Calculated properties

When a manganese substitutional on vanadium in V2N in P-31m, trigonal is calculated with RPBE on r2SCAN geometries (remark: not checked against measurements), the dissolution energy of Mn with elemental bulk Mn and V as reference states is 1.16 eV.
When the splitting of surface-bound SiCl3I into surface-bound SiCl3 and one iodine adatom on the nickel/silicon-terminated (010) face of NiSi (b the shortest axis, c the longest) is calculated with harmonic transition-state theory on optB88-vdW//rev-vdW-DF2 (remark: the same calculation in rev-vdW-DF2 missed its lab check on barriers), the lg(k_fwd/s⁻¹) at 200 °C is 9.3, the lg(k_fwd/s⁻¹) at 300 °C is 9.9, the lg(k_fwd/s⁻¹) at 400 °C is 10.3, the log10(k_rev/s⁻¹) at 300 °C, per site at unit coverages is -2.2 and the log10 of the reaction probability per gas-surface collision at 300 °C is -1.0.